First-principles data

Compound, System, Theory, Remark, Bonded N–C distance [Å], Bonded N–W distance [Å], Closest N–Ru contact distance to the surface [Å], Maximum bond length r_max(N–Ru_surf) [Å], Vertical position with respect to the top non-H surface atom prior to adsorption [Å]
clean Ru(0001), "N atom (bonded to C and W, and to 2 Ru of the surface) of intact adsorbed W(NtBu)2(NMe2)2, coverage 0.63 × 10¹⁴ cm⁻²", r2SCAN+rVV10, "partly dissociated, with a bond stretched by over 18%; at best metastable, as a reacted form is lower", 1.50, 2.08, 2.15, 2.28, 1.9